Formula  Symmetry  System  Theory  Remark  γ_surf [J m-2]
SnO2  Pbca  (010) surface, film thickness 9.7 Å  r²SCAN  doubtful: it includes the strain energy of another functional's geometry  1.5
AuCuSn8  C222  (100) surface, film thickness 10.0 Å  revPBE  doubtful: it includes the strain energy of another functional's geometry  0.5
TaNb2N3  Amm2  (010) surface, film thickness 4.4 Å  PBE  -  3.0
LiBi  P4/mmm  (110) surface, film thickness 7.1 Å  optB86b-vdW  doubtful: it includes the strain energy of another functional's geometry  0.6
ordered Rb0.5K0.5Cl  R-3m  (11-20) surface, film thickness 4.5 Å  PBE  doubtful: it includes the strain energy of another functional's geometry  0.3
Co2NiSi6  Immm  (100) surface, film thickness 7.6 Å  PBE  -  1.6
α-rhombohedral B  -  (0001) surface, film thickness 12.5 Å  PBEsol  -  3.7
GaAlNAs  P3m1  (11-20) surface, film thickness 7.0 Å  PET-OMat-S (machine-learned potential)  -  0.0
Pb6SeTe5  P-3m1  (10-10) surface, film thickness 7.8 Å  PBEsol  -  0.4
FePdAs2Se2  P21  (100) surface, film thickness 11.7 Å  PBEsol  doubtful  1.0
ScGe  Cmcm  (001) surface, film thickness 9.3 Å  PET-OMat-S (machine-learned potential)  -  1.2
ordered Ge2.5Si1.5C  R3m  (11-20) surface, film thickness 5.4 Å  PBEsol  -  0.7
CoMnN2  R3m  (11-20) surface, film thickness 6.0 Å  SevenNet-l3i5 (machine-learned potential)  -  1.1
AuGa2  Fm-3m  (110) surface, film thickness 6.6 Å  PET-OMat-S (machine-learned potential)  -  0.6
Pt2Ga3  P-3m1  (0001) surface, 20.9 Å film  PBE  doubtful: it includes the strain energy of another functional's geometry  1.0
CoNiSi4  C2/m  (100) surface, film thickness 18.5 Å  PBE  doubtful: it includes the strain energy of another functional's geometry  1.3
TaMoN2  P-3m1  (10-10) surface, 9.9 Å film  PBE  doubtful: it includes the strain energy of another functional's geometry  1.9
NiCuAl2  P4/mmm  (110) surface, 10.2 Å film  PBE  doubtful: it includes the strain energy of another functional's geometry  1.2
ZnLa2P2Te  P-6m2  (11-20) surface, film thickness 9.2 Å  PET-OMat-S+D3(BJ) (machine-learned potential)  -  0.7
NaYS2  R-3m  (11-20) surface, film thickness 8.0 Å  r²SCAN  -  0.9
NbN  I41md  (110) surface, film thickness 6.1 Å  PET-OMat-S (machine-learned potential)  -  2.6
hexagonal Laves phase Be2V  -  (10-10) surface, film thickness 7.5 Å  PET-MAD-S 1.6 (machine-learned potential)  -  3.0
HfZr2N3  P-3m1  (10-10) surface, film thickness 5.6 Å  PET-OMAD-S (machine-learned potential)  -  2.9
RuCoSi2  P21  (100) surface, film thickness 4.6 Å  optB88-vdW  doubtful: it includes the strain energy of another functional's geometry  2.5